Computed values

At the N12 level, monoclinic Au6Sb3TeSe2 (Cm) (remark: doubtful: it includes the strain energy of another functional's geometry) shows an energy of mixing from Au2SbTe and Au2SbSe in the R3m structure of 3.111 meV/atom. At the LDA level, monoclinic Au6Sb3Te2Se (Cm) (remark: doubtful: it includes the strain energy of another functional's geometry) shows an energy of mixing from Au2SbTe and Au2SbSe in the R3m structure of 3.372 meV/atom.